Computed values

## AlAs in F-43m, interstitial Cu atom at the As-type core of a perfect 60-degree dislocation, Burgers vector 1/2⟨110⟩, line along ⟨110⟩, glide plane (111), core structure: glide set, with a 5/7 ring and a single period, one defect per 16.1 Å of line
r2SCAN results
remark: not checked against measurements
Fermi level above the bulk VBM at which the defect in the bulk changes between charge states +1 and -1: 1.80 eV

## interstitial Si near the interface of SiO2 on Si(001) (model 3), 1.0 Å into the amorphous SiO2 from interface 1, bonded to 3 O at charge +2, bonded to 1 H + 3 Si at charge 0
HSE06 results
remark: one site in one model; one charge is only metastable; includes a wider rearrangement of the stack; the defect moves or rebonds away from this site; this method missed its lab check; includes rebonding
ΔQ (+2/0): 24.2 amu^½ Å

## amorphous indium gallium oxide with an atomic In:Ga ratio of 1:2, O atom (neighbours Ga at 1.86 Å (which has 6 O), Ga at 1.96 Å (6 O), In at 2.10 Å (6 O), Ga at 2.16 Å (5 O)), defect-free, melt-quenched sample 1, broadened by 1 eV, energy scale aligned to the experimental peak of ZnO
LAK with a full core hole on r2SCAN geometries results
remark: not checked against measurements; a learned potential made the glass
O K-edge XANES peak height (absolute cross section, peak 1 of 3): 0.84 Mb
oxygen K-edge photoabsorption cross section at peak 2 of 3: 0.91 Mb
oxygen K-edge X-ray absorption cross section at peak 3 of 3: 0.67 Mb

## ZrI3 on the Al-terminated (110) surface of D0₂₃ ZrAl3
RPBE//rev-vdW-DF2 results
remark: the same calculation in rev-vdW-DF2 missed its lab check on binding energies
harmonic ΔG_ads at 200 °C, 10 Pa: -0.79 eV
harmonic ΔG_ads at 300 °C, 10 Pa: -0.51 eV
harmonic ΔG_ads at 400 °C, 10 Pa: -0.24 eV

## the reaction Ru(C6H6)(chd)* + O* → Ru(cyclo[CH2CHCHCHCHCH])(C6H6)* + OH* on Ru(0001), chd: 1,3-cyclohexadiene
harmonic transition-state theory on rev-vdW-DF2 results
remark: this method missed its lab check on barriers; an adsorbate's ring lies on the surface, and has nearly left its metal
lg(k_rev/s⁻¹) at 300 °C, site-normalised, unit coverages: -20.3

## elementary step SiI3N(CH3)2(ad) → N(CH3)2(ad) + SiI3(ad) on HfSi(210) terminated by Si atoms (axis order b < c < a)
optB88-vdW//rev-vdW-DF2 results
remark: not checked against measurements; an adsorbate has partly split
ΔE_rxn (species adsorbed separately): -0.65 eV

## the reaction SiH2I2* → SiH2I* + I* on Si-terminated TaSi2(10-12) precovered with 3.9 N(CH3)2 per nm², 1.53 nm² cell
rev-vdW-DF2 results
remark: this method missed its lab check on clean surfaces' barriers; the layer rearranges into a higher form than its reference, and a lower one may exist; only an estimate, as no saddle converged; it binds differently on the clean surface
ΔEa,app (covered − clean), with gas-phase reference states: 1.41 eV

## low-density a-InGaZnO4 model with ρ = 5.24 g·cm⁻³, O atom (bonded to 2 Ga and 1 Zn; 3.05 Å from the defect) at an O vacancy (charge 0; the missing O was bonded to 2 Ga and 1 Zn; nearest metals Ga at 1.3 Å, Ga at 1.5 Å, Zn at 3.1 Å, Ga at 3.9 Å and In at 3.9 Å)
HSE06 on r2SCAN geometries results
remark: such values missed their lab check; a learned potential made the glass
NQCC C_Q for ¹⁷O: 5.34 MHz

## Sn_Cu substitutional defect at the (112) symmetric [1-10]-tilt grain boundary in θ-CuAl2, substitutional at the most open Cu site, one solute per 0.83 nm²
r2SCAN results
remark: not checked against measurements
energy of the segregated solute minus that of the solute on a substitutional site in bulk CuAl2: -0.38 eV

## amorphous gallium zinc oxide with an atomic Ga:Zn ratio of 5:1, O atom (bonded to 2 Ga and 2 Zn; 3.02 Å from the defect) at an O vacancy (charge 0; the missing O was bonded to 3 Ga; nearest metals Ga at 1.5 Å, Ga at 1.8 Å, Ga at 2.4 Å, Zn at 3.2 Å and Ga at 3.5 Å)
LAK on r2SCAN geometries results
remark: such values missed their lab check; a learned potential made the glass
NQCC C_Q for ¹⁷O: -3.80 MHz

## rutile SnO2 in P4_2/mnm, nitrogen–aluminum defect pair (N_O–Al_Sn), charge +4, C1 symmetry, local vibrational mode: the 4th highest of 6 found about its light atoms
r2SCAN results
remark: its lab check passed, but had no case like this; the defect has a further local mode, which wasn't calculated
vibrational frequency in the harmonic approximation: 821 cm^-1
harmonic vibrational frequency with the defect's ¹⁴N replaced by ¹⁵N: 816 cm^-1

## 4H-SiC in P6_3mc, iridium interstitial, 4H polytype, charge 0, spin 1/2, about C1 symmetry, nucleus: C with 4 Si at 1.82 to 1.90 Å, 2.84 Å from the atom with the most spin
r2SCAN on HSE06 geometries results
atomic spin population (Voronoi partitioning): 0.029 electrons